DFT results

When the initial uptake of MoCl5 after the inhibitor bis(dimethylamino)dimethylsilane (100 Pa; a full layer wherever it stays) on clean (111) surface of copper in comparison with amorphous SiO$_{2}$ bearing 4.1 OH per square nanometer (at 10 Pa precursor) is calculated with transition-state theory on optB88-vdW//r²SCAN+rVV10 (no better than guessing on published processes) (remark: r2SCAN+rVV10 missed its lab check on sticking probabilities; first steps on ideal surfaces, not a film's selectivity; one patch of a glass that a learned potential made; the slab has a lower form; this approach missed its lab check on selectivity), the log10 of the Cu(111)/SiO$_{2}$ uptake rate ratio at 250 °C is 6.6.